First-principles data

At the HSE06 level, a C atom (bonded to 1 C at 1.52 Å and 3 Si at 1.95 Å; 1.5 Å from the defect's centre; 1.3 Å into the 4H-SiC from the interface at the Si face (0001) of 4H-SiC) at a regular C-C bond with added NH (charge +1; spin moment 1 μB; 0.1 Å into the 4H-SiC from the interface at the Si face (0001) of 4H-SiC) in a stack of model 4 of SiO₂ on polar 4H-SiC surfaces (remark: one small model of the interface; a bond of the stack has broken; the named bond stays whole, and another breaks) shows a ground-state IAO charge of C of -0.79 e.